Calculated properties

r2SCAN meta-GGA gives Al at the Zn position (AlZn) (site 1 of 2) in Cd$_2$Hg$_3$Zn$_3$S$_8$ (cadmium mercury zinc sulfide) (P$\bar{4}$) (1 in every 6 substituted) an a of 5.754 Å, a lattice constant c of 11.34 Å, an average nearest-neighbor distance at the 4-coordinate dopant site of 2.279 Å and a change in average atomic volume of 1.115 %. r2SCAN meta-GGA predicts that the Th-Pb compound Th$_5$Pb$_3$ (P6$_3$/mcm) has an a of 9.545 Å and a lattice constant c of 6.528 Å. DFT (PBEsol) gives ErAl$_3$C$_3$ (erbium aluminum carbide) (P6$_3$/mmc) an a of 3.403 Å and a lattice constant c of 17.05 Å. r2SCAN meta-GGA gives LaInPo$_2$ (Amm2) an a of 4.773 Å, a b-axis lattice constant of 4.562 Å and a lattice constant c of 12.41 Å.